When RhSn2 (I4/mcm) (+1% biaxial strain in the (001) plane) is calculated with r²SCAN+D3(BJ), the DOS near EF (about ±0.2 eV) is 0.365 states/eV per atom, the E(ε) − E(0) is 2.828 meV atom⁻¹ and the average in-plane stress (σxx + σyy)/2 (tensile > 0) is 2.459 GPa.
When TiFeNiSi2 (I-4m2) is calculated with optPBE-vdW, the DOS near EF (about ±0.2 eV) is 0.696 states/eV per atom, the Voigt–Reuss–Hill shear modulus is 77.96 GPa, the Hill-averaged Young's modulus is 202.6 GPa, the elastic stiffness coefficient c11 is 245.7 GPa, the elastic stiffness coefficient c12 is 126.5 GPa and the elastic stiffness coefficient c13 is 117.4 GPa.
We ran HSE06 on SrBe2P2 (I4/mmm) and found that its computed minimum direct band gap is 1.487 eV.
When Ba2PbSnSe3S (Pm) (in the Ba2CaSnSe3S lattice) is calculated with GGA-PBEsol (remark: without LO-TO splitting), the highest optical phonon frequency at Γ is 194 cm⁻¹.
We ran HSE06 on CoNi7 (Fm-3m) and found that its spin polarisation in the vicinity of the Fermi level is -47.83 %, its Voigt–Reuss–Hill shear modulus is 88.52 GPa, its Hill-averaged Young's modulus is 215.9 GPa, its elastic stiffness coefficient c11 is 161.3 GPa, its elastic stiffness coefficient c12 is 112.0 GPa and its elastic stiffness coefficient c44 is 192.5 GPa.
When Hf3TiIn (Imm2) (+2% strain applied along the [100] axis) is calculated with GGA-PBEsol, the volume per atom is 20.6 Å3/atom.
We ran r²SCAN+SOC on HfCrSi2C4 (P3m1) and found that its net magnetization is 0.25 Bohr magnetons per atom.
We ran GGA-PBEsol on Bi2InO4F (C2/m) and found that its computed minimum direct band gap is 2.268 eV.
When Cu4ZnGe2 (P4/mmm) is calculated with HSE06, the DOS near EF (about ±0.2 eV) is 0.218 states/eV per atom.
When ordered Hf0.5Ti0.5Au (P4mm) is calculated with r²SCAN, the lowest zone-center optical phonon frequency (negative if imaginary) is 96.21 cm⁻¹.
In the lab, ErAuCu4 (F-43m) shows a = 7.079 Å (AuBe5 type, 298 K, annealed at 500 C, value read from a graph, X-ray powder diffraction). When ErAuCu4 (F-43m) is calculated with GGA-PBEsol, the a-axis length is 7.004 Å, the ρ is 11.95 g/cm³ and the mean NN distance is 2.609 Å.
When 2H-silver aluminate (+1% strain applied along the [0001] axis) is calculated with LDA, the E(ε) − E(0) is 1.696 meV atom⁻¹ and the axial stress under uniaxial loading (tensile positive) is 5.084 GPa.
We ran SevenNet-l3i5 (machine-learned potential) on Co2AgAl (P3m1) (+2% uniaxial strain along [1-100], other dimensions held) and found that its E(ε) − E(0) is 3.449 meV atom⁻¹ and its axial stress under uniaxial loading (tensile positive) is 3.896 GPa.
When TiFeNiAl (F-43m) is calculated with OFR2, the formation enthalpy is -0.55 eV per atom.
When SrCa4CdSe6 (C2/m) (-1.2% biaxial strain in the (010) plane) is calculated with GGA-PBEsol, the computed E_gap is 1.95 eV.
We ran r²SCAN+rVV10 on Mn2AlGe (I4mm) (remark: doubtful: the cells may be in different spin or electronic states, so their differences needn't come from the stated change) and found that its formation enthalpy is 0.00 eV per atom.
When Cs2TlIrCl6 (Fm-3m) is calculated with r²SCAN, the formation enthalpy is -1.47 eV per atom.
We ran GGA-PBEsol on LiCdSeI (R3m) and found that its computed E_gap is 1.33 eV.
When Mg2PbGeP4 (I-4) is calculated with HSE06, the volume per atom is 24.1 Å3/atom.
We ran GGA-PBEsol on B4PBiSb2 (R3m) and found that its elastic stiffness coefficient c33 is 261.4 GPa, its elastic stiffness coefficient c44 is 77.00 GPa, its Poisson's ratio (Hill) is 0.190, its polycrystalline longitudinal elastic wave velocity vl is 5.816 km s⁻¹, its vt (polycrystal) is 3.596 km s⁻¹ and its ΘD (elastic) is 461.1 K.
When Cu2HgSnTe4 (I-42m) is calculated with PET-OMAD-S (machine-learned potential), the incompressibility is 48 GPa.
When ordered Hf0.25Zr0.25Ti0.5Ge0.5Si1.5 (C2) is calculated with PET-MAD-S 1.6 (machine-learned potential), the Voigt–Reuss–Hill shear modulus is 85.12 GPa, the Hill-averaged Young's modulus is 207.0 GPa, the highest Γ-point phonon frequency of the simulation cell is 378.7 cm⁻¹, the mixing energy relative to HfTiGeSi3 and ZrTiGeSi3 in the C2 structure is -0.267 meV atom⁻¹, the Poisson's ratio (Hill) is 0.216 and the polycrystalline longitudinal elastic wave velocity vl is 6.255 km s⁻¹.
We ran SevenNet-l3i5 (machine-learned potential) on MgPtIn (I4mm) and found that its incompressibility is 97 GPa.
We ran GGA-PBEsol on ordered YGa1.5Al1.5 (Pmmm) and found that its resistivity ρ at 300 K is 13.3 μΩ-cm.
When delafossite copper indium oxide (R-3m) (shear strain of +3.6% between the [0001] and [1-100] directions) is calculated with SevenNet-0 (machine-learned potential), the lowest zone-center optical phonon frequency (negative if imaginary) is 108.8 cm⁻¹.
When Ba4Bi2O (I4mm) is calculated with GGA-PBEsol, the volume per atom is 36.3 Å3/atom.
When Ru3Ga (Fm-3m) is calculated with r²SCAN-L, the volume per atom is 14.1 Å3/atom.
When ScGeTe3 (P-31m) is calculated with rev-vdW-DF2, the lowest zone-center optical phonon frequency (negative if imaginary) is 59.15 cm⁻¹.
We ran HISS on TiReSeTe3 (P3m1) (remark: doubtful) and found that its net magnetization is 0.01 Bohr magnetons per atom.
When TiNiSb (P4/nmm) is calculated with HSE06, the elastic stiffness coefficient c33 is 240.6 GPa, the elastic stiffness coefficient c44 is 37.60 GPa, the Poisson's ratio (Hill) is 0.353, the polycrystalline longitudinal elastic wave velocity vl is 5.067 km s⁻¹, the vt (polycrystal) is 2.417 km s⁻¹ and the ΘD (elastic) is 318.6 K.
We ran GGA-PBEsol on PtAgCu (I4mm) (in the AuAgCu lattice) and found that its DOS near EF (about ±0.2 eV) is 0.401 states/eV per atom, its mean Fermi speed is 7.740 10⁵ m/s, its orientationally averaged unscreened plasma frequency is 6.660 eV, its basal-plane Drude plasma energy ħω_p is 7.018 eV, its unscreened plasma frequency along c is 5.878 eV and its ⟨ρλ⟩ (orientational average) is 9.069 10⁻¹⁶ Ω m².
When ordered Mg0.2Cd0.4Hg0.4Te (R3m) is calculated with r²SCAN, the volume per atom is 35.1 Å3/atom.